DFT results

Crystal  System  Theory  Remark  Result
V_O–2H complex near the o-Hf₀.₅Zr₀.₅O₂(100)/a-SiO₂ interface  5.9 Å into the orthorhombic Hf0.5Zr0.5O2 from interface 1  HISS  one site in one model; a metastable level in HSE06; the passivant doesn't stay bonded at the defect; the same calculation in HSE06 missed its lab check  ε(+4/+3) − E_VBM (orthorhombic Hf₀.₅Zr₀.₅O₂) 4.17 eV; ε(+3/+2) − E_VBM (orthorhombic Hf₀.₅Zr₀.₅O₂) 1.90 eV
H interstitial near the o-Hf₀.₅Zr₀.₅O₂(100)/a-Al₂O₃ interface  1.4 Å into the orthorhombic Hf0.5Zr0.5O2 from interface 1, bonded to 1 O + 1 Zr at charge +1, bonded to 2 Hf + 1 Zr at charge -2  r²SCAN  one site in one model; one charge is only metastable; the same calculation in HSE06 missed its lab check  ε(-1/-2) − E_VBM (orthorhombic Hf₀.₅Zr₀.₅O₂) 5.07 eV